When CeAuSb (P6_3/mmc) is calculated with r2SCAN meta-GGA (remark: the magnetic order is undecided), the net spin moment is 0.00 μ_B/atom.

When CuAg9 (P4/mmm) is calculated with r2SCAN meta-GGA, the elongation of the equilibrium morphology is 1, the flatness of the Wulff polyhedron is 1.028, the fractional area of the dominant set of symmetry-equivalent faces on the Wulff polyhedron is 62 %, the mean specific surface energy of the Wulff polyhedron is 0.98 J m-2, the formation energy of a 5 nm nanoparticle is 0.159 eV atom⁻¹ and the Wulff shape sphericity Ψ is 0.93.

When CaAl2O4 (P2_1) (compare: structure) is calculated with RPBE against the same structure relaxed again, the ΔE (RPBE) relative to the lower-lying structure in the trial report is -52 meV/atom.

When ordered inverse spinel Zn2SnO4 (P4_122) (ion: H, by: interstitial, directions: 3) is calculated with r2SCAN (on a learned potential's structures, which DFT didn't relax again where its forces were small, with any size correction from that potential's own relaxations), the migration energy E_m for 3D diffusion of H_i is 0.696 eV.

We ran r2SCAN meta-GGA on interstitial F in MnP-type IrSi (Pnma) (remark: with the framework broken) and found that its binding energy of an extra fluorine atom to the host lattice is -0.02 eV.

We ran r2SCAN meta-GGA on the (110) surface plane of pyrochlore Lu2Hf2O7 (Fd-3m) and found that its surface energy is 1.27 J m-2.

When Ta5Ga3 (I4/mcm) is calculated with DFT (PBEsol), the modulus of rigidity (G) is 93 GPa and the E is 240 GPa.

We ran the study of doping limits (r2SCAN+rVV10, against HSE06's band edges) on PbSb2Te4 (R-3m) and found that its E_F − E_V at the p-type doping limit is -0.08 eV and its depth of the n-type pinning level below the bottom of the conduction band is 0.38 eV.